Calculated properties

## Ge–Si bond oxidation in GeH2(SiH3)-SiH3 (SiGe cluster model) by aqueous H2O2, no further explicit waters, etchant at 1 mol/L, one-step oxidation
DLPNO-CCSD(T)/CBS//B3LYP-D4 plus ωB97M-V/SMD solvation results
remark: this method missed its lab check; another saddle is lower in this method; ωB97M-V's barriers for Ge and SiGe are far above those from measured etch rates
effective activation Gibbs energy at 25 °C (maximum rise above the lowest preceding minimum, reactants included): 168.4 kJ/mol
per-bond log10 TST rate (rate in s⁻¹) for 1 M etchant at T = 25 °C: -16.7

## aqueous oxidation of the Si-Sb bond of SiH2(OH)-SbH2 (a cluster model of antimony-doped silicon) by H2SO5, microsolvated with 3 more H2O, 1 mol/L etchant, pre-formed etchant complex, alternative route, oxidation in several steps
ωB97M-V/SMD//B3LYP-D4 results
remark: this method missed its lab check
effective activation Gibbs energy at 25 °C (maximum rise above the lowest preceding minimum, reactants included): 81.3 kJ/mol

## aqueous-phase rupture of the Si-H bond of Si(OSiH3)2(SiH3)-H (Si native oxide cluster) by OH⁻ accompanied by N(CH3)4⁺, microsolvated by 3 additional H2O, c(preassociated etchant) = 1 mol/L, associative path
ωB97M-V/SMD//B3LYP-D4 results
remark: this method missed its lab check
effective activation Gibbs energy at 25 °C (maximum rise above the lowest preceding minimum, reactants included): 32.3 kJ/mol
decadic logarithm of the Eyring–Polanyi rate per bond in s⁻¹ at 25 °C with the pre-formed etchant complex at 1 mol dm⁻³: 7.1

## Si–O bond cleavage by aqueous H2PO4⁻ at Si(OH)2-O in the Si(OH)2O(SiH2O)2 ring (a cluster model of strained SiO2), explicit solvation by 3 further H2O, 1 mol dm⁻³ etchant, by an associative mechanism
PBE0-D3(BJ)/SMD//B3LYP-D4 results
remark: this method missed its lab check
effective activation Gibbs energy at 25 °C (maximum rise above the lowest preceding minimum, reactants included): 55.3 kJ/mol
per-bond log10 TST rate (rate in s⁻¹) for 1 M etchant at T = 25 °C: 3.1

## aqueous NH3-assisted hydrolysis of the Si-O bond of Si(OH)2-O in the ring Si(OH)2O(SiH2O)3 (a cluster model of SiO2), explicit solvation by 3 further H2O, 1 mol dm⁻³ etchant, by an associative mechanism
LC-ωPBE-D3(BJ)/SMD//B3LYP-D4 results
remark: this method missed its lab check
effective activation Gibbs energy at 25 °C (maximum rise above the lowest preceding minimum, reactants included): 61.4 kJ/mol
per-bond log10 TST rate (rate in s⁻¹) for 1 M etchant at T = 25 °C: 2.0

## aqueous Si-Si bond cleavage of SiF2-Si by water with H3PO4 assisting, ten-atom silicon cage capped with H, edge site, as on the (100) face (cluster model), 1 M etchant, 3 more waters treated explicitly, associative channel, distinct from the lowest-lying path found
ωB97M-V/C-PCM//B3LYP-D4 results
remark: this method missed its lab check
effective activation Gibbs energy at 25 °C (maximum rise above the lowest preceding minimum, reactants included): 95.6 kJ/mol

## aqueous reaction of water with the Y2O3 model cluster Y(OH)2(H2O)-OY(OH)2(H2O) that breaks the Y–O bond, +3 explicit H2O, pure H2O, hydrolysis
ωB97M-V/C-PCM//B3LYP-D4 results
remark: this method missed its lab check; the metal has fewer neighbors than in many solids, so may react far more easily than its film; the metal may hold too few waters; ωB97M-V's barriers on metals are below measured ones; forms with a further bridge, which can be much lower, were left out
effective activation Gibbs energy at 25 °C (maximum rise above the lowest preceding minimum, reactants included): 50.1 kJ/mol
log10(k_Eyring/s⁻¹) per bond at 25 °C in pure water: 4.0

## Si–Sn bond oxidation in SiH2(OH)-SnH3 (SiGeSn cluster model) by aqueous H2O2, 3 additional explicit waters, etchant concentration 1 mol L⁻¹, via a stepwise oxidation mechanism, not the lowest route located
ωB97M-V/SMD//B3LYP-D4 results
remark: this method missed its lab check
effective activation Gibbs energy at 25 °C (maximum rise above the lowest preceding minimum, reactants included): 82.4 kJ/mol

## reaction of NH3 with TaO(OH)2–OTaO(OH)2 (model compound for Ta2O5) that cleaves the Ta–O linkage in aqueous solution, 3 additional explicit water molecules, 1 M etchant, pathway in which the metal first binds the incoming group
LC-ωPBE-D3(BJ)/SMD//B3LYP-D4 results
remark: this method missed its lab check; the metal has fewer neighbors than in many solids, so may react far more easily than its film; the metal may hold too few waters; ωB97M-V's barriers on metals are below measured ones; forms with a further bridge, which can be much lower, were left out
ΔG‡ at 25 °C (maximum rise in G from the reactants or any prior on- or off-path minimum): 68.9 kJ/mol
per-bond log10 TST rate (rate in s⁻¹) for 1 M etchant at T = 25 °C: 0.7

## the aqueous cleavage of the Ge-O bond of Ge(OH)3-OSiH3 (a cluster model of SiGe's oxide) by HF, 2 further explicit waters, etchant at 1 mol/L, associative path
PBE0-D3(BJ)/SMD//B3LYP-D4 results
remark: this method missed its lab check
effective activation Gibbs energy at 25 °C (maximum rise above the lowest preceding minimum, reactants included): 36.6 kJ/mol
per-bond log10 TST rate (rate in s⁻¹) for 1 M etchant at T = 25 °C: 6.4

## reaction of H3PO4 with Si(OSiH3)F2–OSiH3 (model compound for SiO2) that cleaves the Si–O linkage in aqueous solution, explicit solvation by 6 further H2O, 1 mol dm⁻³ etchant, by an associative mechanism
ωB97M-V/C-PCM//B3LYP-D4 results
remark: this method missed its lab check
effective activation Gibbs energy at 25 °C (maximum rise above the lowest preceding minimum, reactants included): 95.6 kJ/mol
per-bond log10 TST rate (rate in s⁻¹) for 1 M etchant at T = 25 °C: -3.9

## rupture of the Si–N linkage of the SiF2-NH moiety in a ring-shaped silicon nitride model cluster, SiF2NH(SiH2NH)3, by the HF2⁻ ion in water, 1 M etchant, 3 more waters treated explicitly, associative channel, distinct from the lowest-lying path found
r2SCAN-D4/SMD//B3LYP-D4 results
remark: this method missed its lab check; ωB97M-V's Si-N barriers are far below those from measured etch rates
effective activation Gibbs energy at 25 °C (maximum rise above the lowest preceding minimum, reactants included): 28.7 kJ/mol

## Mo-O hydrolysis step in acidic wet etching of MoO3 (modeled by the MoO2(OH)-OMoO2OH cluster) with aqueous H3O⁺, 1 M etchant, no further explicit water, hydrolysis
ωB97M-V/SMD//B3LYP-D4 results
remark: this method missed its lab check; rough, as its top isn't a saddle; the metal has fewer neighbors than in many solids, so may react far more easily than its film; the metal may hold too few waters; with so few waters the barrier may be far off; ωB97M-V's barriers on metals are below measured ones; forms with a further bridge, which can be much lower, were left out
effective activation Gibbs energy at 25 °C (maximum rise above the lowest preceding minimum, reactants included): 43.8 kJ/mol
per-bond log10 TST rate (rate in s⁻¹) for 1 M etchant at T = 25 °C: 5.1

## hydrolytic Si–O cleavage facilitated by aqueous ethylenediamine in a Si(OSiH3)3-OH cluster representing SiO2, explicit solvation by 3 further H2O, 1 mol dm⁻³ etchant, by an associative mechanism
LC-ωPBE-D3(BJ)/SMD//B3LYP-D4 results
remark: this method missed its lab check
effective activation Gibbs energy at 25 °C (maximum rise above the lowest preceding minimum, reactants included): 59.8 kJ/mol
per-bond log10 TST rate (rate in s⁻¹) for 1 M etchant at T = 25 °C: 2.3

## Ge-H cleavage, GeH(SiH3)2-H cluster for SiGe, water assisted by H3PO4, aqueous, microsolvated by 3 additional H2O, c(etchant) = 1 mol/L, direct path without an adduct
r2SCAN-D4/SMD//B3LYP-D4 results
remark: this method missed its lab check; ωB97M-V's barriers for Ge and SiGe are far above those from measured etch rates
effective activation Gibbs energy at 25 °C (maximum rise above the lowest preceding minimum, reactants included): 139.3 kJ/mol
per-bond log10 TST rate (rate in s⁻¹) for 1 M etchant at T = 25 °C: -11.6

## attack of HF(aq) that breaks the Si–N bond of Si(NH2)2(OH)-NHSiH3 (a cluster representing silicon nitride), explicit solvation by 4 further H2O, 1 mol dm⁻³ etchant, by an associative mechanism
LC-ωPBE-D3(BJ)/SMD//B3LYP-D4 results
remark: this method missed its lab check; probably overstates the barrier, as another protonated group would leave first; ωB97M-V's Si-N barriers are far below those from measured etch rates
effective activation Gibbs energy at 25 °C (maximum rise above the lowest preceding minimum, reactants included): 51.5 kJ/mol
per-bond log10 TST rate (rate in s⁻¹) for 1 M etchant at T = 25 °C: 3.8

## the aqueous cleavage of the Si-O bond of SiH(SiH3)2-OH (a cluster model of silicon) by water (helped by H3PO4), 3 further explicit waters, etchant at 1 mol/L, associative path
LC-ωPBE-D3(BJ)/SMD//B3LYP-D4 results
remark: this method missed its lab check
effective activation Gibbs energy at 25 °C (maximum rise above the lowest preceding minimum, reactants included): 57.6 kJ/mol
per-bond log10 TST rate (rate in s⁻¹) for 1 M etchant at T = 25 °C: 2.7

## aqueous cleavage of the Si-Ge bond of Si(OH)2-Ge on an edge of a ten-atom cage cut from silicon and capped with H, as on a (100) face, with Si elsewhere (a cluster model of SiGe) by F⁻, explicit solvation by 3 further H2O, 1 mol dm⁻³ etchant, by an associative mechanism
r2SCAN-D4/SMD//B3LYP-D4 results
remark: this method missed its lab check; ωB97M-V's barriers for Ge and SiGe are far above those from measured etch rates
effective activation Gibbs energy at 25 °C (maximum rise above the lowest preceding minimum, reactants included): 29.1 kJ/mol
per-bond log10 TST rate (rate in s⁻¹) for 1 M etchant at T = 25 °C: 7.7

## reaction of HF with Si(OH)3–OSi(OH)3 (model compound for SiO2) that cleaves the Si–O linkage in aqueous solution, explicit solvation +1 H₂O, etchant 1 mol·L⁻¹, associative alternative to the lowest path located
r2SCAN-D4/SMD//B3LYP-D4 results
remark: this method missed its lab check
effective activation Gibbs energy at 25 °C (maximum rise above the lowest preceding minimum, reactants included): 64.1 kJ/mol

## aqueous oxidation of the Si-Si bond of SiH-Si at a corner of a ten-atom cage cut from silicon and capped with H, as on a (111) face (a cluster model of silicon) by H2O2 with F⁻, extra explicit H2O: 3, etchant: 1 M and preassociated, oxidation: multistep
LC-ωPBE-D3(BJ)/SMD//B3LYP-D4 results
remark: this method missed its lab check
effective activation Gibbs energy at 25 °C (maximum rise above the lowest preceding minimum, reactants included): 130.9 kJ/mol
decadic logarithm of the Eyring–Polanyi rate per bond in s⁻¹ at 25 °C with the pre-formed etchant complex at 1 mol dm⁻³: -10.1

## the aqueous cleavage of the Si-Si bond of Si(OH)2-Si on an edge of a ten-atom cage cut from silicon and capped with H, as on a (100) face (a cluster model of silicon) by water (helped by H3PO4), 3 further explicit waters, etchant at 1 mol/L, associative path
ωB97M-V/SMD//B3LYP-D4 results
remark: this method missed its lab check
effective activation Gibbs energy at 25 °C (maximum rise above the lowest preceding minimum, reactants included): 86.2 kJ/mol
per-bond log10 TST rate (rate in s⁻¹) for 1 M etchant at T = 25 °C: -2.3
log_10 of the per-bond second-order Eyring rate constant (M⁻¹ s⁻¹) at 25 °C in the dilute limit: -2.3

## aqueous reaction Si(OH)3-NHSi(NH2)3 + OH⁻ (Si–N scission, SiN_x cluster model), explicit solvation by 3 further H2O, 1 mol dm⁻³ etchant, by an associative mechanism
ωB97M-V/C-PCM//B3LYP-D4 results
remark: this method missed its lab check; ωB97M-V's Si-N barriers are far below those from measured etch rates
effective activation Gibbs energy at 25 °C (maximum rise above the lowest preceding minimum, reactants included): 55.7 kJ/mol
per-bond log10 TST rate (rate in s⁻¹) for 1 M etchant at T = 25 °C: 3.0

## wet-etch step in which aqueous NH2OH, reacting through its O, breaks the Mo-O bond of MoO2(OH)-OMoO2OH (cluster model for MoO3), 3 additional explicit water molecules, 1 M etchant, pathway in which the metal first binds the incoming group
ωB97M-V/SMD//B3LYP-D4 results
remark: this method missed its lab check; the metal has fewer neighbors than in many solids, so may react far more easily than its film; the metal may hold too few waters; ωB97M-V's barriers on metals are below measured ones; forms with a further bridge, which can be much lower, were left out
effective activation Gibbs energy at 25 °C (maximum rise above the lowest preceding minimum, reactants included): 35.3 kJ/mol
per-bond log10 TST rate (rate in s⁻¹) for 1 M etchant at T = 25 °C: 6.6

## the aqueous cleavage of the Si-Si bond of SiH(SiH3)2-SiH3 (a cluster model of silicon) by HF2⁻, no further explicit waters, etchant at 1 mol/L, direct path with no adduct
ωB97M-V/C-PCM//B3LYP-D4 results
remark: this method missed its lab check; B3LYP-D4 and ωB97M-V disagree, so the saddle may be misplaced; a lower path may exist; with so few waters the barrier may be far off
effective activation Gibbs energy at 25 °C (maximum rise above the lowest preceding minimum, reactants included): 84.3 kJ/mol
per-bond log10 TST rate (rate in s⁻¹) for 1 M etchant at T = 25 °C: -2.0